First-principles data

dissociation of adsorbed CH2CO into adsorbed CH2C and O on Ni(111) by rev-vdW-DF2 (remark: this method missed its lab check) => E_TS − E_IS, with the adsorbed reactant as initial state 1.03 eV, apparent activation energy relative to the gas-phase reactant -0.38 eV
one Kr atom on free-standing graphene with a six-atom hole (one ring), at the transition state for passing through by r2SCAN+rVV10 => energy cost of deforming the sheet 0.02 eV, total magnetic moment 0.00 μ_B, size of the largest atomic moment that opposes the main one (in its PAW sphere) 0.59 μB, size of the largest atomic moment (in its PAW sphere) 0.59 μB
C2H6* → 2 CH3* on Al-terminated Al3Ta(110) by RPBE//rev-vdW-DF2 => E_TS − E_IS, with the adsorbed reactant as initial state 2.81 eV, apparent activation energy relative to the gas-phase reactant 2.89 eV
aluminum nitride, silicon-on-nitrogen substitution (SiN), net magnetization 2 μB (q = +1), 1 μB (q = 0) by DD-r2SCAN => generalised configuration coordinate offset ΔQ between the +1 and 0 charge states 1.76 amu^½ Å, max. atomic displacement, +1/0 0.25 Å
amorphous ternary oxide containing gallium and zinc in a mole ratio of 5 to 1, O atom (bonded to 2 Ga and 1 Zn at 1.85 to 2.00 Å), quenched structure 1, no defects by DFT (r2SCAN) (remark: such values missed their lab check; a learned potential made the glass) => ¹⁷O quadrupole coupling C_Q (eQV_zz/h) 5.28 MHz, EFG asymmetry parameter η 0.77
amorphous form of InGaZnO4, H atom (of a hydroxyl; nearest O at 0.983 and 1.86 Å; its O has Ga at 1.95 Å (which has 4 O), In at 2.31 Å (5 O), In at 2.37 Å (5 O)) at interstitial H (charge +1; as a hydroxyl; nearest metals Ga at 2.4 Å, Ga at 2.6 Å, In at 2.7 Å, In at 2.8 Å and In at 2.8 Å) by HSE06 on r2SCAN geometries (remark: such values missed their lab check, which had only other elements; a learned potential made the glass) => nuclear quadrupole coupling constant C_Q of ²H 0.240 MHz, EFG asymmetry parameter η 0.01
m-HfO2 (111) slab in vacuum (P21/c, 8 cation layers), in-plane lattice constants optimized, areas taken before relaxation, unpassivated by r2SCAN+rVV10 (remark: not checked against measurements; the k-mesh can miss a band edge) => average bulk-based EA of the two surfaces 2.82 eV
the gas-phase dissociation InMe3(OMe2)⁻ (in loosely held pieces) → InMe2(OMe2) + CH3⁻ by ωB97M-V//ωB97X-D3(BJ) (remark: not checked against measurements; the ion is at best metastable; a dipole-bound anion wouldn't show in this basis) => dissociation energy at 0 K 2.67 eV
rhombohedral lanthanum aluminate (R-3c), copper-on-aluminum substitution (CuAl), most stable geometry for each charge state by DD-r2SCAN (remark: rough, as the host's stress is far from linear; the supercell may bias an open shell's anisotropy; not checked against measurements) => slope of the defect formation energy versus biaxial strain in the (001) plane (tensile positive) for charge state 0 -76 meV/%, formation energy change per unit tensile strain under [100] uniaxial stress, defect charge 0 -18 meV/%
amorphous SiO2 with 4.1×10¹⁴ OH/cm², reaction [C4H7O2]* + Mo(CO)6 → [C4H7O2]Mo(CO)5* + CO at a full inhibitor layer of butanoic acid (bound by nPrCOOH + OH* → C4H7O2* + H2O; 3.4 per nm²), less one molecule per cell,, 1.45 nm² supercell, gas pressure 10 Pa by transition-state theory on r2SCAN+rVV10 (remark: not checked against measurements; a higher saddle may lie on the way; an unconfirmed saddle; one patch of a glass that a learned potential made; the slab has a lower form; with estimated vibrations) => Arrhenius activation energy of the reaction from the adsorbed state at 250 °C 1.25 eV, log₁₀ of the Arrhenius prefactor for the surface reaction starting from the adsorbed state, in s⁻¹, at 250 °C 13.1, log10 k_fwd (k_fwd in s⁻¹, adsorbed reactant) at 250 °C 1.0, log10(k_rev/s⁻¹) at 250 °C 10.5, lg of the reactive collision probability at the surface at 250 °C -9.7
BMe3 adsorbed on Si(100)-(2×1), with one OH and one H on each dimer, and every OH on the same side of the row, not dissociated, surface concentration 0.85E14 cm-2 by rev-vdW-DF2//r2SCAN+rVV10 (remark: not checked against measurements) => adsorption energy E_ads (negative = exothermic) -0.48 eV
In-Ga-Zn oxide (amorphous, 10:1:1 metal atomic ratio), O atom (neighbours In at 2.06 Å (which has 5 O), In at 2.08 Å (4 O), In at 2.11 Å (5 O); 2.64 Å from the defect) at interstitial H (charge -1; as H on metal; nearest metals In at 1.9 Å, In at 2.2 Å, In at 2.6 Å, In at 3.2 Å and In at 3.3 Å) by r2SCAN ΔSCF (remark: not checked against measurements; a learned potential made the glass; usually not the lowest form at this charge; without the cell's charged background, about 0.2 eV higher per unit of positive charge) => O 1s binding energy relative to the average for oxygen in the defect-free film -0.38 eV